Simulation summary

Si-O cleavage by H3PO4(aq) in Si(SiH3)3-OH (cluster model of Si), reactants plus 3 explicit H2O, etchant conc. 1 M, direct non-adduct route
functional: PBE0-D3(BJ)/SMD//B3LYP-D4
remark: this method missed its lab check; the change with temperature is unreliable
log10 of the reaction rate per bond in 1/s from the Eyring equation at 80 °C with 1 M etchant: 2.4
log10 of the reaction rate per bond in 1/s from the Eyring equation at 160 °C with 1 M etchant: 2.6

aqueous-phase hydrolysis of the Si-O linkage by H3O⁺ in the Si(OH)3-OSi(OH)F2 cluster representing SiO2, associative pathway, 3 additional explicit waters, etchant concentration 1 mol/L
functional: ωB97M-V/C-PCM//B3LYP-D4
remark: this method missed its lab check; the change with temperature is unreliable; probably too high, as the hydronium must stay beside the bond
log10 of the reaction rate per bond in 1/s from the Eyring equation at 80 °C with 1 M etchant: -1.6
log10 of the reaction rate per bond in 1/s from the Eyring equation at 160 °C with 1 M etchant: -0.7

aqueous cleavage of the Sn-O bond of Sn(OH)3-OSn(OH)2CH3 (a cluster model of a tin-oxo resist) by H2O2 (keeping its O-O bond), microsolvated by 3 extra waters, 1 mol/L etchant, metal binds the entering ligand first
functional: LC-ωPBE-D3(BJ)/SMD//B3LYP-D4
remark: this method missed its lab check; the change with temperature is unreliable; rough, as its top isn't a saddle; the metal has fewer neighbors than in many solids, so may react far more easily than its film; the metal may hold too few waters; ωB97M-V's barriers on metals are below measured ones; forms with a further bridge, which can be much lower, were left out
log10 of the reaction rate per bond in 1/s from the Eyring equation at 80 °C with 1 M etchant: 4.9

B–N bond cleavage in B(OH)2-NHSiH3 (a cluster model of SiBN) by HF in aqueous solution, associative pathway, 3 additional explicit waters, etchant concentration 1 mol/L
functional: ωB97M-V/C-PCM//B3LYP-D4
remark: this method missed its lab check; the change with temperature is unreliable
log10 of the reaction rate per bond in 1/s from the Eyring equation at 80 °C with 1 M etchant: -0.4

aqueous-phase Si–C bond cleavage by H2O in Si(OH)3-C(SiH3)3 (SiC or SiCO cluster model), 3 additional explicit water molecules, pure water, direct pathway without an adduct
functional: ωB97M-V/C-PCM//B3LYP-D4
remark: this method missed its lab check; the change with temperature is unreliable
log10 of the Eyring rate constant per bond (s⁻¹) in pure water at 80 °C: -8.5
log10 of the Eyring rate constant per bond (s⁻¹) in pure water at 160 °C: -6.2

the aqueous oxidation of the Si-Si bond of Si(SiH3)2(OH)-SiH3 (a cluster model of silicon) by H2O2 with H3O⁺, 3 further explicit waters, etchant at 1 mol/L, its parts already together, one-step oxidation
functional: LC-ωPBE-D3(BJ)/SMD//B3LYP-D4
remark: this method missed its lab check; the change with temperature is unreliable
log10 of the reaction rate per bond in 1/s from the Eyring equation at 80 °C with the preassociated etchant complex at 1 M: -9.2

the aqueous cleavage of the Si-Cl bond of Si(OSiH3)3-Cl (a cluster model of SiO2 with leftover Cl) by F⁻, 3 further explicit waters, etchant at 1 mol/L, associative path
functional: ωB97M-V/C-PCM//B3LYP-D4
remark: this method missed its lab check; the change with temperature is unreliable; rough, as its top isn't a saddle
log10 of the reaction rate per bond in 1/s from the Eyring equation at 80 °C with 1 M etchant: 3.9

Si-H scission by H3PO4 (aq., SiH(SiH3)2-H cluster for Si), reactants plus 3 explicit H2O, etchant conc. 1 M, direct non-adduct route
functional: PBE0-D3(BJ)/SMD//B3LYP-D4
remark: this method missed its lab check; the change with temperature is unreliable
log10 of the reaction rate per bond in 1/s from the Eyring equation at 80 °C with 1 M etchant: -4.0
log10 of the reaction rate per bond in 1/s from the Eyring equation at 160 °C with 1 M etchant: -2.6

aqueous cleavage of the Si-N bond of SiCl(OH)2-NHSiH3 (a cluster model of nitride with leftover Cl) by acid hydrolysis with H3O⁺, associative pathway, 3 additional explicit waters, etchant concentration 1 mol/L
functional: LC-ωPBE-D3(BJ)/SMD//B3LYP-D4
remark: this method missed its lab check; the change with temperature is unreliable; ωB97M-V's Si-N barriers are far below those from measured etch rates
log10 of the reaction rate per bond in 1/s from the Eyring equation at 80 °C with 1 M etchant: 2.8
log10 of the reaction rate per bond in 1/s from the Eyring equation at 160 °C with 1 M etchant: 2.8

wet-etch step in which aqueous OH⁻ breaks the Ge-Si bond of the SiGe cluster model GeH2(OH)-SiH3, associative pathway, 3 additional explicit waters, etchant concentration 1 mol/L
functional: LC-ωPBE-D3(BJ)/SMD//B3LYP-D4
remark: this method missed its lab check; the change with temperature is unreliable; ωB97M-V's barriers for Ge and SiGe are far above those from measured etch rates
log10 of the reaction rate per bond in 1/s from the Eyring equation at 80 °C with 1 M etchant: -4.0

F⁻-mediated splitting of Si(OH)3-NHCH3 (SiCN model cluster) at its Si–N bond under aqueous conditions, associative pathway, 3 additional explicit waters, etchant concentration 1 mol/L
functional: PBE0-D3(BJ)/SMD//B3LYP-D4
remark: this method missed its lab check; the change with temperature is unreliable; ωB97M-V's Si-N barriers are far below those from measured etch rates
log10 of the reaction rate per bond in 1/s from the Eyring equation at 80 °C with 1 M etchant: 4.5

aqueous B(OH)F-OSi(OH)3 + H2O reaction with H3PO4 assistance (B-O cleavage, borosilicate glass cluster model), associative pathway, 3 additional explicit waters, etchant concentration 1 mol/L
functional: ωB97M-V/C-PCM//B3LYP-D4
remark: this method missed its lab check; the change with temperature is unreliable
log10 of the reaction rate per bond in 1/s from the Eyring equation at 80 °C with 1 M etchant: 2.9
log10 of the reaction rate per bond in 1/s from the Eyring equation at 160 °C with 1 M etchant: 2.5

Ga–P bond cleavage in Ga(OH)2(H2O)-PH2 (a cluster model of GaP) by HCl in aqueous solution, 3 additional explicit water molecules, 1 M preassociated etchant, incoming ligand binds to the metal first
functional: PBE0-D3(BJ)/SMD//B3LYP-D4
remark: this method missed its lab check; the change with temperature is unreliable; the metal has fewer neighbors than in many solids, so may react far more easily than its film; the metal may hold too few waters; ωB97M-V's barriers on metals are below measured ones
log10 of the reaction rate per bond in 1/s from the Eyring equation at 80 °C with the preassociated etchant complex at 1 M: 3.7

aqueous-phase Si–N bond breaking by H3PO4 in silicon nitride modeled by the Si(NH2)2(OH)-N(SiH3)2 cluster, associative pathway, 3 additional explicit waters, etchant concentration 1 mol/L
functional: ωB97M-V/C-PCM//B3LYP-D4
remark: this method missed its lab check; the change with temperature is unreliable; probably overstates the barrier, as another protonated group would leave first; ωB97M-V's Si-N barriers are far below those from measured etch rates
log10 of the reaction rate per bond in 1/s from the Eyring equation at 80 °C with 1 M etchant: 5.4
log10 of the reaction rate per bond in 1/s from the Eyring equation at 160 °C with 1 M etchant: 6.8

the aqueous oxidation of the Si-H bond of Si-H on the dimer of a nine-atom cage cut from Si(100) and capped with H (a cluster model of silicon) by peracetic acid, 3 further explicit waters, etchant at 1 mol/L, one-step oxidation
functional: ωB97M-V/C-PCM//B3LYP-D4
remark: this method missed its lab check; the change with temperature is unreliable; B3LYP-D4 and ωB97M-V disagree, so the saddle may be misplaced; probably too high, as this functional overestimates saddles with a long O-O bond
log10 of the reaction rate per bond in 1/s from the Eyring equation at 80 °C with 1 M etchant: -10.3

Si–N bond cleavage in Si(CH3)2(NH2)-NHSiH3 (a cluster model of SiCN) by HF together with H3O⁺ in aqueous solution, 1 M pre-complexed etchant, +3 explicit H2O, associative route
functional: ωB97M-V/C-PCM//B3LYP-D4
remark: this method missed its lab check; the change with temperature is unreliable; ωB97M-V's Si-N barriers are far below those from measured etch rates
log10 of the reaction rate per bond in 1/s from the Eyring equation at 80 °C with the preassociated etchant complex at 1 M: 7.9

hydrolysis of Si(OH)2F–OSiH3 (a cluster mimicking SiO2) at the Si–O bond promoted by HF(aq), associative pathway, 3 additional explicit waters, etchant concentration 1 mol/L
functional: DLPNO-CCSD(T)/CBS//B3LYP-D4 plus ωB97M-V/SMD solvation
remark: this method missed its lab check; the change with temperature is unreliable
log10 of the reaction rate per bond in 1/s from the Eyring equation at 80 °C with 1 M etchant: -0.2

the aqueous cleavage of the Al-F bond of [AlF(H2O)4-F]⁺ by F⁻, 3 further explicit waters, etchant at 1 mol/L, a path on which the metal first binds the new group
functional: PBE0-D3(BJ)/SMD//B3LYP-D4
remark: this method missed its lab check; the change with temperature is unreliable; ωB97M-V's barriers on metals are below measured ones
log10 of the reaction rate per bond in 1/s from the Eyring equation at 80 °C with 1 M etchant: 4.0

aqueous-phase Si–C bond cleavage by H2O in Si(CH2SiH3)F2-CH2SiH3 (SiC or SiCO cluster model), 3 additional explicit water molecules, pure water, direct pathway without an adduct
functional: PBE0-D3(BJ)/SMD//B3LYP-D4
remark: this method missed its lab check; the change with temperature is unreliable
log10 of the Eyring rate constant per bond (s⁻¹) in pure water at 80 °C: -13.0
log10 of the Eyring rate constant per bond (s⁻¹) in pure water at 160 °C: -9.8

the aqueous cleavage of the Ga-P bond of Ga(OH)2(H2O)-PH2 (a cluster model of GaP) by acid hydrolysis with H3O⁺, 1 further explicit water, etchant at 1 mol/L, hydrolysis
functional: ωB97M-V/C-PCM//B3LYP-D4
remark: this method missed its lab check; the change with temperature is unreliable; the metal has fewer neighbors than in many solids, so may react far more easily than its film; the metal may hold too few waters; with so few waters the separated reactants lie too high, so the etchant seems too reactive; ωB97M-V's barriers on metals are below measured ones
log10 of the reaction rate per bond in 1/s from the Eyring equation at 80 °C with 1 M etchant: 2.8
log10 of the reaction rate per bond in 1/s from the Eyring equation at 160 °C with 1 M etchant: 4.8

Si-N bond-breaking reaction in wet etching of silicon nitride (modeled as a Si(NHSiH3)2F-NHSiH3 cluster) by aqueous HF2⁻ with NH4⁺, 1 M pre-complexed etchant, +3 explicit H2O, associative route
functional: LC-ωPBE-D3(BJ)/SMD//B3LYP-D4
remark: this method missed its lab check; the change with temperature is unreliable; ωB97M-V's Si-N barriers are far below those from measured etch rates
log10 of the reaction rate per bond in 1/s from the Eyring equation at 80 °C with the preassociated etchant complex at 1 M: 3.4

the aqueous cleavage of the Si-O bond of Si(OSiH3)2F-OSiH3 (a cluster model of SiO2) by HF with H3O⁺, 3 further explicit waters, etchant at 1 mol/L, its parts already together, associative path
functional: r²SCAN-D4/SMD//B3LYP-D4
remark: this method missed its lab check; the change with temperature is unreliable
log10 of the reaction rate per bond in 1/s from the Eyring equation at 80 °C with the preassociated etchant complex at 1 M: 1.4

AcOOH-mediated oxidation of the silicon model compound Si(OH)F2–SiH3 at its Si–Si bond in water, reactants plus 3 explicit H2O, etchant conc. 1 M, multistep oxidative route
functional: LC-ωPBE-D3(BJ)/SMD//B3LYP-D4
remark: this method missed its lab check; the change with temperature is unreliable
log10 of the reaction rate per bond in 1/s from the Eyring equation at 80 °C with 1 M etchant: 0.5

aqueous cleavage of the Si-O bond of Si(CH2Cl)(OH)2-OSiH3 (a cluster model of a low-k film or a silane's monolayer) by OH⁻, associative pathway, 3 additional explicit waters, etchant concentration 1 mol/L
functional: ωB97M-V/C-PCM//B3LYP-D4
remark: this method missed its lab check; the change with temperature is unreliable
log10 of the reaction rate per bond in 1/s from the Eyring equation at 80 °C with 1 M etchant: 5.2